{"formula": "CsCl-type CuZr", "case": "+4.5% uniaxial strain along [111]", "xc": "MEAM (force field)", "cell volume per atom [Å3/atom]": 17.7}
{"formula": "andalusite (Al2SiO5)", "case": "+5.4% shear strain between [100] and [001]", "xc": "rigid-ion Morse (force field)", "strain energy Es [meV/atom]": 6.389, "shear stress [GPa]": 3.606}
{"formula": "Sc4AuCu2Zn", "sg": "No. 166", "xc": "PBEsol", "stiffness matrix element C33 [GPa]": 168.9, "stiffness matrix element C44 [GPa]": 36.77, "Poisson's ratio (Hill)": 0.318, "polycrystalline P-wave velocity [km/s]": 4.769, "shear sound speed (polycrystalline) [km/s]": 2.466, "θD from the mean sound velocity [K]": 316.3}
{"formula": "gamma-InSe", "sg": "R3m", "case": "+1.2% biaxial strain in the (10-10) plane", "xc": "rev-vdW-DF2", "cell volume per atom [Å3/atom]": 30.4}